Calculated properties

With DFT (r2SCAN), we obtain for Cu₄AgAl₅ (P4/mmm) a density of states within about 0.2 eV of the Fermi level of 0.302 states/eV per atom. With hybrid DFT (HSE06), we obtain for RbLi₂YCl₆ (R3̄) (same cell size and shape as RbLi₂BiCl₆) a theoretical band gap of 6.8 eV. Calculations on Sn₃ZrO (Pm3̄m) with vdW-DF2 yield a density of states within about 0.2 eV of the Fermi level of 0.628 states/eV per atom, a shear modulus (Hill average) of 14.73 GPa, a Young's modulus (Hill average) of 40.64 GPa, an elastic constant C11 of 87.18 GPa, an elastic constant C12 of 40.69 GPa and an elastic constant C44 of 10.76 GPa. Calculations on Pb₂Sn₃HgTe₆ (C2/m) (uniaxial [010] strain of -2.4%) with DFT (PBEsol) (remark: doubtful) yield an energy relative to the unstrained cell of 2.934 meV/atom. With hybrid DFT (HSE06), we obtain for MgCd₃Zn₂S₆ (P3m1) (biaxial ε∥ = -2%, (112̄0) plane) a strain normal to the (11-20) plane of 2.195 %. Calculations on CuFe₃PtNi (Pm) with vdW-DF2 (remark: doubtful: it includes the strain energy of another functional's geometry) yield an energy of formation of 0.1 eV per atom. With PBEsol+DMFT, we obtain for AgNi₂IO₆ (R3) (biaxial ε∥ = -1%, (0001) plane) (remark: not the ground state) a theoretical band gap of 1.1 eV. With DFT (r2SCAN), we obtain for Nb₃Ru₄Al (R3̄m) a lowest optical phonon at the zone centre (negative if imaginary) of 93.98 cm⁻¹. Calculations on GaCoF₆ (R3̄) (uniaxial [0001] strain of -0.75%) with v2-sregTM yield a net moment of 0.5 μB per atom. With DFT (r2SCAN), we obtain for Sc₄Pt₂PdNi (R3̄m) (pressure: 4 GPa) a density of states within about 0.2 eV of the Fermi level of 0.595 states/eV per atom. With DFT (r2SCAN), we obtain for PbCd3SeTe3 (R3m) an energy of formation of -0.5 eV per atom. Calculations on MgGa₂SnN₄ (Amm2) with MS1 yield a median energy of the optical transitions of 6.353 eV. Calculations on CsAlTe₂ (Immm) (pressure: 8 GPa) with WC yield a theoretical band gap of 1.0 eV. Calculations on Mo₃PtB₄ (Pmmm) with DFT (r2SCAN) yield a volume of 10 Å³ per atom. Calculations on MgZn₆S₆Se (R3m) (biaxial ε∥ = -2%, (0001) plane) with DFT (r2SCAN) yield a strain normal to the (0001) plane of 1.303 %. Calculations on K₂Ga₂O₂TeS (Pmm2) with r2SCAN+rVV10 (remark: doubtful: it includes the strain energy of another functional's geometry) yield an energy of formation of -1.3 eV per atom.